We ran rev-vdW-DF2 on a 4-atom magnesium cluster supported on bare β-Si3N4(0001) (lowest-energy isomer identified, without surface reaction) (remark: the same calculation in r2SCAN+rVV10 missed its lab check; the surface is metastable, as it has a lower form) and found that its energy per atom above the bulk-metal reference is -1.59 eV, its E_b/n relative to isolated gas-phase atoms (positive = bound) is 2.96 eV and its fragmentation energy, N → 2 + 2 atoms, both fragments adsorbed is 0.08 eV.